| Crystal | Space group | System | Method | Result |
|---|---|---|---|---|
| Sc₂GaY₃N₆ | Cm | - | DFT (PBEsol) | hole effective mass (harmonic mean over directions) 0.535 m0 |
| Li₂N₂S₃O₃ | C2 | [100] axis strained by +2%, remaining dimensions unchanged | DFT-LDA | CBM effective mass 1.19 m0 |